Relaxed structures from a DFT study of Sb on Nb's site at the 1/2⟨111⟩ edge dislocation in Nb (Im-3m)

They can include metastable forms and reference structures, such as a clean host or a free molecule. Learned potentials proposed many of the starting structures, and made any amorphous part.

The defect in the dipole's cell (Nb413Sb), relaxed in PBEsol with the first 234 atoms held:
414
Lattice="32.6508 0 0 0.5205 27.8185 -2.6723 0 0 8.0168" pbc="T T T"
Nb 3.41 17.716 -1.375
Nb 6.192 17.789 -1.361
Nb 11.879 22.409 -1.353
Nb 14.924 26.809 -1.356
Nb 11.954 26.943 -1.353
Nb 9.033 27.004 -1.351
Nb 8.995 17.804 -1.336
Nb 11.789 17.762 -1.32
Nb 3.279 22.367 -1.34
Nb 6.155 22.422 -1.344
Nb 9.017 22.437 -1.348
Nb 32.827 26.71 -1.335
Nb 3.171 26.859 -1.346
Nb 6.121 26.969 -1.348
Nb 3.302 5.685 -0.053
Nb 6.39 5.885 -0.086
Nb 30.233 0.993 -0.014
Nb 0.581 1.146 -0.026
Nb 15.481 1.141 0.003
Nb 3.584 1.307 -0.032
Nb 12.477 1.31 0.004
Nb 6.557 1.438 -0.029
Nb 9.505 1.443 -0.002
Nb 21.5 5.403 -0.008
Nb 24.36 5.384 -0.013
Nb 27.224 5.407 -0.016
Nb 18.624 5.462 0.002
Nb 30.104 5.469 -0.021
Nb 0.351 5.561 -0.037
Nb 15.724 5.557 0.021
Nb 12.765 5.692 0.037
Nb 16.091 10.279 -0.03
Nb 32.67 10.267 0.012
Nb 2.693 10.448 0
Nb 13.425 10.468 -0.014
Nb 5.356 10.669 -0.003
Nb 10.761 10.688 -0.009
Nb 8.059 10.792 -0.005
Nb 2.559 15.285 -0.034
Nb 5.293 15.411 -0.029
Nb 10.831 15.423 0.014
Nb 8.061 15.461 -0.008
Nb 2.405 20.04 -0.023
Nb 5.227 20.105 -0.019
Nb 8.063 20.132 -0.009
Nb 10.899 20.116 -0.001
Nb 2.25 24.59 0.007
Nb 5.172 24.683 -0.001
Nb 8.065 24.728 -0.011
Nb 10.952 24.707 -0.021
Nb 9.659 5.895 0.06
Nb 4.67 8.166 1.25
Nb 7.227 8.385 1.241
Nb 20.5 3.145 1.339
Nb 23.394 3.094 1.328
Nb 26.281 3.11 1.319
Nb 17.57 3.249 1.349
Nb 29.187 3.184 1.31
Nb 32.135 3.3 1.299
Nb 2.482 3.455 1.286
Nb 5.515 3.633 1.29
Nb 8.533 3.694 1.328
Nb 20.587 7.726 1.312
Nb 23.418 7.691 1.316
Nb 26.255 7.699 1.328
Nb 29.085 7.746 1.334
Nb 17.778 7.8 1.318
Nb 31.895 7.833 1.331
Nb 15.009 7.916 1.344
Nb 2.006 7.959 1.305
Nb 1.711 12.812 1.332
Nb 4.395 12.996 1.317
Nb 12.624 12.958 1.338
Nb 7.131 13.103 1.322
Nb 9.905 13.091 1.343
Nb 4.333 17.747 1.3
Nb 7.125 17.8 1.319
Nb 9.928 17.796 1.343
Nb 4.239 22.39 1.33
Nb 7.11 22.431 1.327
Nb 9.97 22.432 1.323
Nb 1.178 26.762 1.334
Nb 4.16 26.903 1.324
Nb 12.938 26.906 1.319
Nb 7.095 26.991 1.324
Nb 10.002 26.994 1.32
Nb 14.587 3.4 1.363
Nb 11.556 3.588 1.361
Nb 12.324 8.103 1.392
Nb 9.76 8.363 1.449
Nb 1.583 1.199 2.643
Nb 4.579 1.356 2.639
Nb 7.54 1.46 2.65
Nb 31.067 5.497 2.647
Nb 1.327 5.598 2.631
Nb 4.307 5.744 2.611
Nb 7.445 5.911 2.619
Nb 3.465 15.334 2.638
Nb 6.213 15.436 2.649
Nb 3.344 20.066 2.65
Nb 11.918 24.685 2.648
Nb 31.23 1.042 2.654
Nb 16.484 1.085 2.673
Nb 13.477 1.254 2.675
Nb 10.491 1.409 2.674
Nb 19.585 5.438 2.669
Nb 22.454 5.392 2.662
Nb 25.314 5.388 2.658
Nb 28.182 5.424 2.655
Nb 16.697 5.521 2.687
Nb 13.761 5.641 2.702
Nb 10.708 5.841 2.738
Nb 30.86 10.171 2.688
Nb 0.913 10.322 2.68
Nb 14.311 10.4 2.653
Nb 3.578 10.52 2.668
Nb 11.655 10.622 2.663
Nb 6.257 10.727 2.669
Nb 8.96 10.781 2.669
Nb 11.748 15.392 2.689
Nb 8.987 15.458 2.673
Nb 6.172 20.118 2.656
Nb 9.008 20.131 2.667
Nb 11.842 20.102 2.672
Nb 3.228 24.626 2.676
Nb 6.139 24.705 2.668
Nb 9.026 24.729 2.659
Nb 5.519 8.267 3.889
Nb 21.468 3.121 4.008
Nb 24.356 3.092 3.997
Nb 27.246 3.13 3.988
Nb 18.552 3.208 4.018
Nb 30.165 3.218 3.98
Nb 0.478 3.348 3.967
Nb 15.587 3.345 4.031
Nb 3.492 3.516 3.958
Nb 12.568 3.525 4.036
Nb 6.523 3.672 3.973
Nb 9.539 3.677 4.014
Nb 21.529 7.71 3.985
Nb 24.364 7.689 3.992
Nb 27.2 7.711 4.003
Nb 18.711 7.77 3.987
Nb 30.025 7.771 4.008
Nb 0.172 7.871 3.996
Nb 15.926 7.873 4.006
Nb 2.905 8.016 3.965
Nb 13.208 8.029 4.043
Nb 8.07 8.384 3.988
Nb 2.602 12.876 4
Nb 13.518 12.897 4.004
Nb 5.299 13.046 3.986
Nb 8.057 13.111 4.001
Nb 10.819 13.059 4.019
Nb 2.492 17.678 3.969
Nb 5.261 17.772 3.977
Nb 8.06 17.805 4
Nb 10.86 17.782 4.021
Nb 2.317 22.342 4.008
Nb 5.198 22.408 4.001
Nb 8.063 22.436 3.999
Nb 10.923 22.423 3.994
Nb 2.176 26.812 4.002
Nb 5.144 26.94 3.997
Nb 13.928 26.86 3.991
Nb 8.065 27.003 3.995
Nb 10.976 26.972 3.992
Nb 10.613 8.295 4.126
Nb 29.24 0.946 5.333
Nb 32.231 1.093 5.322
Nb 14.479 1.197 5.348
Nb 2.585 1.254 5.315
Nb 5.571 1.402 5.312
Nb 11.483 1.362 5.349
Nb 8.523 1.462 5.334
Nb 20.543 5.418 5.339
Nb 23.407 5.386 5.333
Nb 26.268 5.395 5.329
Nb 29.142 5.445 5.326
Nb 32.032 5.528 5.313
Nb 2.31 5.639 5.299
Nb 5.342 5.82 5.266
Nb 15.199 10.337 5.321
Nb 1.804 10.383 5.349
Nb 12.541 10.544 5.335
Nb 4.464 10.599 5.34
Nb 9.86 10.743 5.339
Nb 7.158 10.771 5.339
Nb 1.658 15.23 5.313
Nb 4.376 15.377 5.312
Nb 7.136 15.454 5.328
Nb 4.285 20.088 5.324
Nb 7.117 20.128 5.332
Nb 9.954 20.126 5.343
Nb 4.203 24.656 5.346
Nb 7.102 24.72 5.337
Nb 9.988 24.722 5.328
Nb 12.888 24.658 5.317
Nb 17.661 5.49 5.352
Nb 14.746 5.596 5.37
Nb 11.752 5.76 5.393
Nb 8.58 5.912 5.356
Nb 31.768 10.217 5.36
Nb 9.91 15.445 5.353
Nb 12.66 15.353 5.362
Nb 1.266 24.55 5.356
Nb 31.147 3.257 6.648
Nb 1.477 3.4 6.634
Nb 4.504 3.579 6.631
Nb 3.794 8.084 6.621
Nb 6.368 8.347 6.551
Nb 22.432 3.104 6.676
Nb 25.318 3.097 6.667
Nb 19.529 3.174 6.687
Nb 28.215 3.155 6.657
Nb 16.581 3.294 6.699
Nb 13.58 3.459 6.709
Nb 10.547 3.64 6.699
Nb 7.53 3.692 6.659
Nb 19.647 7.746 6.658
Nb 22.473 7.699 6.658
Nb 25.31 7.691 6.669
Nb 28.143 7.726 6.677
Nb 16.848 7.834 6.669
Nb 30.961 7.8 6.679
Nb 1.093 7.912 6.66
Nb 14.101 7.968 6.701
Nb 8.903 8.386 6.742
Nb 0.82 12.751 6.68
Nb 3.497 12.938 6.667
Nb 11.725 13.014 6.689
Nb 6.211 13.083 6.66
Nb 8.982 13.107 6.681
Nb 11.458 8.194 6.768
Nb 27.968 17.219 -1.351
Nb 30.637 17.408 -1.363
Nb 0.673 17.582 -1.378
Nb 20.619 22.074 -1.405
Nb 17.642 22.251 -1.369
Nb 14.751 22.353 -1.359
Nb 20.937 26.46 -1.367
Nb 17.936 26.644 -1.363
Nb 22.558 17.066 -1.33
Nb 25.297 17.074 -1.348
Nb 19.87 17.292 -1.347
Nb 17.219 17.484 -1.327
Nb 14.535 17.652 -1.317
Nb 23.904 21.905 -1.347
Nb 27.126 22.012 -1.289
Nb 30.131 22.177 -1.316
Nb 33.048 22.278 -1.333
Nb 23.888 26.354 -1.343
Nb 26.835 26.415 -1.318
Nb 29.824 26.559 -1.326
Nb 21.808 19.55 -0.198
Nb 24.347 0.812 -0.005
Nb 21.44 0.851 -0.004
Nb 27.266 0.873 -0.008
Nb 18.487 0.974 -0.004
Nb 21.575 10.047 -0.038
Nb 24.374 10.014 -0.018
Nb 27.172 10.043 0.004
Nb 18.805 10.133 -0.043
Nb 29.945 10.13 0.015
Nb 21.613 14.74 -0.017
Nb 24.381 14.724 -0.021
Nb 27.137 14.774 -0.003
Nb 18.92 14.937 -0.021
Nb 29.834 14.928 -0.014
Nb 16.247 15.123 0.001
Nb 32.513 15.109 -0.026
Nb 13.56 15.302 0.014
Nb 24.386 19.438 0.038
Nb 19.201 19.803 -0.044
Nb 29.554 19.785 0.021
Nb 32.274 19.928 -0.019
Nb 16.48 19.965 0.001
Nb 13.71 20.062 0.004
Nb 22.887 24.141 -0.023
Nb 25.902 24.139 0.013
Nb 19.846 24.303 -0.047
Nb 28.939 24.304 0.027
Nb 16.824 24.498 -0.043
Nb 31.944 24.463 0.017
Nb 13.86 24.631 -0.03
Nb 26.933 19.565 0.095
Nb 20.695 12.436 1.292
Nb 23.453 12.364 1.309
Nb 26.225 12.38 1.333
Nb 28.974 12.476 1.343
Nb 17.976 12.584 1.299
Nb 31.682 12.63 1.341
Nb 15.297 12.765 1.316
Nb 23.47 17.043 1.315
Nb 26.165 17.118 1.327
Nb 20.784 17.218 1.318
Nb 28.858 17.288 1.317
Nb 18.114 17.431 1.335
Nb 31.528 17.475 1.302
Nb 1.58 17.631 1.296
Nb 21.715 21.974 1.251
Nb 18.64 22.199 1.291
Nb 31.119 22.213 1.344
Nb 1.359 22.313 1.336
Nb 15.707 22.323 1.309
Nb 12.834 22.396 1.318
Nb 21.925 26.406 1.311
Nb 24.872 26.351 1.343
Nb 18.939 26.585 1.307
Nb 30.829 26.611 1.344
Nb 15.929 26.758 1.314
Nb 15.437 17.603 1.351
Nb 12.706 17.731 1.355
Nb 25.008 21.899 1.364
Nb 28.156 22.075 1.36
Nb 27.831 26.46 1.354
Nb 22.635 19.451 2.493
Nb 22.506 10.027 2.64
Nb 19.725 10.098 2.629
Nb 16.989 10.225 2.636
Nb 22.538 14.747 2.647
Nb 25.318 14.686 2.643
Nb 19.814 14.869 2.645
Nb 0.758 15.173 2.644
Nb 20.081 19.734 2.588
Nb 17.394 19.917 2.642
Nb 20.86 24.232 2.626
Nb 17.826 24.443 2.624
Nb 14.843 24.594 2.638
Nb 22.413 0.83 2.668
Nb 25.316 0.825 2.668
Nb 19.478 0.927 2.667
Nb 28.25 0.91 2.664
Nb 25.309 10.02 2.662
Nb 28.103 10.064 2.682
Nb 28.039 14.82 2.667
Nb 30.728 14.987 2.652
Nb 17.14 15.064 2.665
Nb 14.46 15.246 2.683
Nb 27.768 19.653 2.724
Nb 30.448 19.845 2.659
Nb 0.541 19.969 2.65
Nb 14.637 20.034 2.674
Nb 23.877 24.109 2.659
Nb 26.921 24.184 2.694
Nb 29.951 24.362 2.697
Nb 32.936 24.512 2.685
Nb 25.194 19.459 2.818
Nb 22.752 21.898 3.927
Nb 19.633 22.149 3.948
Nb 21.611 12.409 3.968
Nb 24.378 12.359 3.993
Nb 27.147 12.404 4.013
Nb 18.876 12.528 3.968
Nb 29.881 12.52 4.016
Nb 16.188 12.702 3.982
Nb 32.576 12.691 4.011
Nb 24.384 17.008 3.974
Nb 21.657 17.155 3.994
Nb 27.086 17.166 3.993
Nb 29.75 17.345 3.978
Nb 19.004 17.359 3.997
Nb 16.332 17.545 4.014
Nb 32.422 17.53 3.971
Nb 13.623 17.695 4.029
Nb 26.155 21.972 4.039
Nb 29.171 22.132 4.022
Nb 16.681 22.292 3.968
Nb 32.083 22.251 4.014
Nb 13.79 22.373 3.988
Nb 22.91 26.368 3.992
Nb 25.848 26.373 4.027
Nb 19.944 26.52 3.978
Nb 28.827 26.509 4.023
Nb 16.933 26.701 3.984
Nb 31.832 26.665 4.014
Nb 20.822 19.655 5.218
Nb 23.381 0.815 5.34
Nb 26.289 0.843 5.339
Nb 20.462 0.886 5.341
Nb 17.489 1.03 5.344
Nb 23.44 10.021 5.319
Nb 26.242 10.027 5.343
Nb 20.647 10.067 5.303
Nb 17.894 10.179 5.304
Nb 23.46 14.72 5.32
Nb 20.718 14.83 5.312
Nb 26.222 14.751 5.34
Nb 28.937 14.868 5.335
Nb 18.03 14.997 5.331
Nb 31.619 15.048 5.321
Sb 23.489 19.381 5.276
Nb 18.239 19.866 5.313
Nb 31.347 19.886 5.332
Nb 1.48 20.005 5.321
Nb 15.569 19.998 5.341
Nb 12.771 20.085 5.347
Nb 21.877 24.157 5.296
Nb 18.828 24.379 5.296
Nb 15.828 24.552 5.306
Nb 29.025 10.097 5.358
Nb 15.356 15.186 5.351
Nb 28.712 19.721 5.37
Nb 24.896 24.103 5.356
Nb 27.934 24.245 5.371
Nb 30.95 24.418 5.368
Nb 26.163 19.516 5.471
Nb 22.531 12.38 6.641
Nb 19.781 12.479 6.635
Nb 17.081 12.64 6.65
Nb 25.303 12.37 6.67
Nb 28.063 12.436 6.686
Nb 30.784 12.573 6.688
Nb 14.408 12.829 6.667

The defect in the dipole's cell (Nb413Sb), relaxed in PBEsol with the first 230 atoms held:
414
Lattice="32.6508 0 0 0.5205 27.8185 -2.6723 0 0 8.0168" pbc="T T T"
Nb 25.284 17.039 -1.354
Nb 22.582 17.095 -1.353
Nb 23.793 21.912 -1.389
Nb 20.648 22.086 -1.402
Nb 17.668 22.239 -1.383
Nb 23.89 26.363 -1.35
Nb 20.927 26.477 -1.362
Nb 17.927 26.644 -1.361
Nb 14.924 26.809 -1.356
Nb 19.906 17.304 -1.349
Nb 17.246 17.505 -1.334
Nb 26.84 26.405 -1.327
Nb 3.302 5.685 -0.053
Nb 6.39 5.885 -0.086
Nb 21.847 19.557 -0.133
Nb 19.237 19.814 -0.052
Nb 19.835 24.319 -0.05
Nb 24.354 0.816 -0.009
Nb 21.44 0.858 -0.006
Nb 27.271 0.87 -0.011
Nb 18.482 0.978 -0.004
Nb 15.481 1.141 0.003
Nb 12.477 1.31 0.004
Nb 21.5 5.403 -0.008
Nb 24.36 5.384 -0.013
Nb 27.224 5.407 -0.016
Nb 18.624 5.462 0.002
Nb 30.104 5.469 -0.021
Nb 0.351 5.561 -0.037
Nb 15.724 5.557 0.021
Nb 12.765 5.692 0.037
Nb 21.573 10.046 -0.038
Nb 24.371 10.016 -0.019
Nb 27.172 10.042 0.006
Nb 18.805 10.137 -0.041
Nb 29.946 10.129 0.016
Nb 16.091 10.279 -0.03
Nb 13.425 10.468 -0.014
Nb 24.377 14.71 -0.019
Nb 21.621 14.776 -0.034
Nb 27.14 14.761 -0.001
Nb 18.927 14.946 -0.017
Nb 16.256 15.135 0.001
Nb 24.396 19.438 -0.031
Nb 25.882 24.14 0.009
Nb 22.866 24.154 -0.032
Nb 16.822 24.494 -0.044
Nb 9.659 5.895 0.06
Nb 4.67 8.166 1.25
Nb 7.227 8.385 1.241
Nb 20.5 3.145 1.339
Nb 23.394 3.094 1.328
Nb 26.281 3.11 1.319
Nb 17.57 3.249 1.349
Nb 29.187 3.184 1.31
Nb 32.135 3.3 1.299
Nb 2.482 3.455 1.286
Nb 5.515 3.633 1.29
Nb 8.533 3.694 1.328
Nb 20.587 7.726 1.312
Nb 23.418 7.691 1.316
Nb 26.255 7.699 1.328
Nb 29.085 7.746 1.334
Nb 17.778 7.8 1.318
Nb 31.895 7.833 1.331
Nb 15.009 7.916 1.344
Nb 2.006 7.959 1.305
Nb 20.691 12.442 1.295
Nb 23.449 12.367 1.309
Nb 26.223 12.377 1.333
Nb 28.975 12.471 1.346
Nb 17.977 12.588 1.302
Nb 15.299 12.77 1.318
Nb 23.482 17.05 1.316
Nb 26.185 17.077 1.317
Nb 20.791 17.225 1.321
Nb 18.135 17.444 1.333
Nb 24.929 21.908 1.348
Nb 21.684 22.006 1.252
Nb 18.651 22.197 1.285
Nb 21.92 26.427 1.311
Nb 24.873 26.358 1.333
Nb 27.831 26.449 1.347
Nb 18.929 26.586 1.311
Nb 15.924 26.755 1.314
Nb 14.587 3.4 1.363
Nb 11.556 3.588 1.361
Nb 12.324 8.103 1.392
Nb 9.76 8.363 1.449
Nb 22.695 19.476 2.53
Nb 31.067 5.497 2.647
Nb 1.327 5.598 2.631
Nb 4.307 5.744 2.611
Nb 7.445 5.911 2.619
Nb 22.504 10.029 2.639
Nb 19.723 10.1 2.63
Nb 16.988 10.227 2.637
Nb 22.532 14.739 2.639
Nb 19.82 14.884 2.649
Nb 20.125 19.745 2.602
Nb 17.428 19.921 2.644
Nb 20.848 24.253 2.623
Nb 17.82 24.44 2.623
Nb 22.415 0.834 2.666
Nb 25.322 0.824 2.663
Nb 19.474 0.93 2.667
Nb 28.252 0.904 2.662
Nb 16.484 1.085 2.673
Nb 13.477 1.254 2.675
Nb 19.585 5.438 2.669
Nb 22.454 5.392 2.662
Nb 25.314 5.388 2.658
Nb 28.182 5.424 2.655
Nb 16.697 5.521 2.687
Nb 13.761 5.641 2.702
Nb 10.708 5.841 2.738
Nb 25.306 10.019 2.662
Nb 28.101 10.064 2.683
Nb 30.86 10.171 2.688
Nb 14.311 10.4 2.653
Nb 11.655 10.622 2.663
Nb 25.303 14.714 2.66
Nb 17.146 15.073 2.667
Nb 25.23 19.433 2.723
Nb 23.873 24.131 2.653
Nb 26.89 24.174 2.693
Nb 5.519 8.267 3.889
Nb 22.733 21.94 3.919
Nb 21.468 3.121 4.008
Nb 24.356 3.092 3.997
Nb 27.246 3.13 3.988
Nb 18.552 3.208 4.018
Nb 30.165 3.218 3.98
Nb 0.478 3.348 3.967
Nb 15.587 3.345 4.031
Nb 12.568 3.525 4.036
Nb 6.523 3.672 3.973
Nb 9.539 3.677 4.014
Nb 21.529 7.71 3.985
Nb 24.364 7.689 3.992
Nb 27.2 7.711 4.003
Nb 18.711 7.77 3.987
Nb 30.025 7.771 4.008
Nb 0.172 7.871 3.996
Nb 15.926 7.873 4.006
Nb 2.905 8.016 3.965
Nb 13.208 8.029 4.043
Nb 8.07 8.384 3.988
Nb 21.606 12.408 3.969
Nb 24.373 12.36 3.989
Nb 27.144 12.4 4.012
Nb 18.876 12.534 3.97
Nb 16.19 12.708 3.986
Nb 24.383 17.029 3.989
Nb 21.682 17.154 3.994
Nb 19.022 17.378 4
Nb 16.354 17.561 4.016
Nb 19.643 22.148 3.95
Nb 16.693 22.278 3.967
Nb 22.907 26.388 3.986
Nb 25.856 26.374 4.014
Nb 19.931 26.53 3.982
Nb 16.925 26.699 3.984
Nb 10.613 8.295 4.126
Nb 26.003 21.923 4.066
Nb 23.555 19.439 5.239
Nb 20.999 19.66 5.246
Nb 23.385 0.819 5.338
Nb 26.294 0.843 5.334
Nb 20.46 0.89 5.339
Nb 29.24 0.946 5.333
Nb 17.484 1.03 5.343
Nb 14.479 1.197 5.348
Nb 20.543 5.418 5.339
Nb 23.407 5.386 5.333
Nb 26.268 5.395 5.329
Nb 29.142 5.445 5.326
Nb 32.032 5.528 5.313
Nb 2.31 5.639 5.299
Nb 5.342 5.82 5.266
Nb 23.437 10.02 5.318
Nb 26.24 10.027 5.343
Nb 20.645 10.069 5.304
Nb 17.893 10.18 5.306
Nb 15.199 10.337 5.321
Nb 12.541 10.544 5.335
Nb 23.452 14.719 5.317
Nb 26.226 14.729 5.34
Nb 20.717 14.826 5.315
Nb 18.036 15.011 5.334
Nb 18.34 19.873 5.304
Nb 24.876 24.126 5.34
Nb 21.859 24.197 5.301
Nb 18.825 24.383 5.294
Nb 15.83 24.543 5.306
Nb 17.661 5.49 5.352
Nb 14.746 5.596 5.37
Nb 11.752 5.76 5.393
Nb 8.58 5.912 5.356
Nb 29.026 10.093 5.359
Nb 31.768 10.217 5.36
Nb 26.088 19.455 5.444
Nb 31.147 3.257 6.648
Nb 1.477 3.4 6.634
Nb 3.794 8.084 6.621
Nb 6.368 8.347 6.551
Nb 22.526 12.383 6.646
Nb 19.78 12.485 6.64
Nb 22.432 3.104 6.676
Nb 25.318 3.097 6.667
Nb 19.529 3.174 6.687
Nb 28.215 3.155 6.657
Nb 16.581 3.294 6.699
Nb 13.58 3.459 6.709
Nb 10.547 3.64 6.699
Nb 7.53 3.692 6.659
Nb 19.647 7.746 6.658
Nb 22.473 7.699 6.658
Nb 25.31 7.691 6.669
Nb 28.143 7.726 6.677
Nb 16.848 7.834 6.669
Nb 30.961 7.8 6.679
Nb 1.093 7.912 6.66
Nb 14.101 7.968 6.701
Nb 8.903 8.386 6.742
Nb 25.299 12.364 6.67
Nb 28.062 12.431 6.688
Nb 17.082 12.647 6.652
Nb 14.409 12.833 6.669
Nb 11.458 8.194 6.768
Nb 27.978 17.199 -1.355
Nb 30.636 17.413 -1.366
Nb 0.675 17.586 -1.379
Nb 3.411 17.723 -1.37
Nb 6.219 17.733 -1.387
Nb 14.757 22.344 -1.365
Nb 11.881 22.413 -1.355
Nb 6.171 22.481 -1.374
Nb 11.956 26.946 -1.354
Nb 14.549 17.657 -1.321
Nb 9.008 17.79 -1.341
Nb 11.797 17.755 -1.321
Nb 27.052 21.978 -1.277
Nb 30.104 22.17 -1.315
Nb 33.054 22.27 -1.327
Nb 3.298 22.353 -1.336
Nb 9.022 22.44 -1.349
Nb 29.824 26.548 -1.327
Nb 32.828 26.709 -1.334
Nb 3.169 26.864 -1.346
Nb 6.121 26.979 -1.348
Nb 9.037 27.008 -1.349
Nb 30.231 0.994 -0.014
Nb 0.578 1.15 -0.024
Nb 3.583 1.311 -0.031
Nb 6.559 1.44 -0.03
Nb 9.507 1.445 -0.003
Nb 32.67 10.268 0.012
Nb 2.692 10.447 0.001
Nb 5.355 10.668 -0.002
Nb 10.76 10.689 -0.008
Nb 8.059 10.79 -0.005
Nb 29.84 14.923 -0.013
Nb 32.514 15.109 -0.026
Nb 2.559 15.291 -0.03
Nb 13.568 15.304 0.014
Nb 5.292 15.408 -0.028
Nb 10.835 15.42 0.013
Nb 8.06 15.465 -0.01
Nb 29.537 19.784 0.024
Nb 32.225 19.929 -0.011
Nb 2.34 20.035 -0.032
Nb 16.512 19.963 -0.017
Sb 5.236 20.101 -0.018
Nb 8.135 20.13 -0.007
Nb 10.942 20.112 -0.001
Nb 13.719 20.062 -0.002
Nb 28.914 24.284 0.028
Nb 31.934 24.455 0.018
Nb 2.255 24.584 0.002
Nb 13.863 24.628 -0.031
Nb 5.173 24.694 -0.003
Nb 8.061 24.723 -0.011
Nb 10.95 24.708 -0.021
Nb 26.936 19.527 0.103
Nb 31.681 12.626 1.341
Nb 1.708 12.811 1.331
Nb 4.394 12.992 1.316
Nb 12.625 12.957 1.338
Nb 7.132 13.102 1.32
Nb 9.905 13.09 1.341
Nb 28.863 17.275 1.318
Nb 31.523 17.474 1.305
Nb 1.57 17.623 1.296
Nb 15.456 17.612 1.348
Nb 4.313 17.696 1.321
Nb 7.123 17.809 1.308
Nb 9.925 17.794 1.343
Nb 1.354 22.312 1.335
Nb 15.723 22.313 1.301
Nb 7.098 22.42 1.321
Nb 9.957 22.426 1.324
Nb 12.835 22.397 1.32
Nb 30.824 26.604 1.344
Nb 1.175 26.767 1.33
Nb 4.159 26.915 1.322
Nb 12.937 26.906 1.318
Nb 7.096 26.997 1.321
Nb 10.003 26.994 1.319
Nb 12.717 17.728 1.356
Nb 28.096 22.056 1.378
Nb 31.089 22.211 1.357
Nb 4.228 22.452 1.356
Nb 1.581 1.202 2.644
Nb 4.58 1.36 2.638
Nb 7.542 1.463 2.65
Nb 0.752 15.17 2.645
Nb 6.21 15.445 2.639
Nb 3.349 20.056 2.599
Nb 14.841 24.587 2.637
Nb 11.916 24.685 2.646
Nb 31.23 1.04 2.653
Nb 10.491 1.408 2.675
Nb 0.912 10.32 2.68
Nb 3.578 10.522 2.67
Nb 6.257 10.725 2.669
Nb 8.96 10.78 2.668
Nb 28.045 14.808 2.669
Nb 30.731 14.985 2.654
Nb 3.451 15.305 2.656
Nb 14.467 15.253 2.684
Nb 11.751 15.391 2.687
Nb 8.993 15.456 2.668
Nb 27.784 19.626 2.745
Nb 30.433 19.845 2.689
Nb 0.547 19.971 2.65
Nb 14.654 20.034 2.669
Nb 6.194 20.114 2.724
Nb 9.016 20.127 2.671
Nb 11.844 20.101 2.677
Nb 29.927 24.347 2.7
Nb 32.927 24.504 2.687
Nb 3.212 24.66 2.692
Nb 6.14 24.703 2.658
Nb 9.029 24.731 2.656
Nb 3.492 3.519 3.958
Nb 29.882 12.518 4.018
Nb 32.577 12.689 4.011
Nb 2.601 12.877 4.001
Nb 13.519 12.896 4.003
Nb 5.298 13.043 3.988
Nb 8.056 13.112 3.999
Nb 10.82 13.058 4.017
Nb 27.085 17.131 3.988
Nb 29.749 17.35 3.985
Nb 32.419 17.533 3.972
Nb 2.497 17.683 3.969
Nb 13.637 17.697 4.026
Nb 5.262 17.763 3.977
Nb 8.056 17.807 3.995
Nb 10.866 17.778 4.019
Nb 29.107 22.118 4.04
Nb 32.071 22.245 4.025
Nb 2.333 22.333 4.004
Nb 5.2 22.412 3.998
Nb 8.051 22.428 3.998
Nb 10.922 22.423 3.992
Nb 13.799 22.37 3.985
Nb 28.824 26.498 4.019
Nb 31.826 26.659 4.014
Nb 2.178 26.814 4.002
Nb 5.142 26.95 3.994
Nb 13.929 26.861 3.99
Nb 8.063 27.003 3.992
Nb 10.977 26.974 3.99
Nb 32.229 1.095 5.323
Nb 2.583 1.258 5.315
Nb 5.571 1.407 5.311
Nb 11.484 1.363 5.348
Nb 8.524 1.464 5.332
Nb 1.804 10.382 5.349
Nb 4.464 10.597 5.341
Nb 9.86 10.741 5.339
Nb 7.157 10.772 5.338
Nb 28.946 14.863 5.336
Nb 31.623 15.049 5.323
Nb 1.651 15.231 5.316
Nb 4.378 15.386 5.321
Nb 7.149 15.419 5.308
Nb 9.917 15.441 5.349
Nb 31.34 19.892 5.341
Nb 1.466 20.002 5.316
Nb 15.586 20.002 5.335
Nb 4.269 20.081 5.257
Nb 9.948 20.122 5.344
Nb 12.785 20.084 5.338
Nb 9.99 24.721 5.326
Nb 12.886 24.659 5.316
Nb 7.118 24.755 5.317
Nb 15.365 15.196 5.351
Nb 12.663 15.35 5.361
Nb 28.651 19.712 5.387
Nb 7.116 20.117 5.38
Nb 27.902 24.223 5.371
Nb 30.933 24.403 5.369
Nb 1.263 24.549 5.355
Nb 4.2 24.652 5.352
Nb 4.505 3.581 6.631
Nb 30.784 12.571 6.689
Nb 0.817 12.749 6.681
Nb 3.493 12.939 6.668
Nb 11.727 13.009 6.688
Nb 6.21 13.078 6.662
Nb 8.986 13.104 6.683
